3R-InSe
functional: GW (G0W0@r2SCAN)
computed band gap: 1.44 eV
experiment: band gap = 1.26 eV (γ, single crystal, 300 K, direct)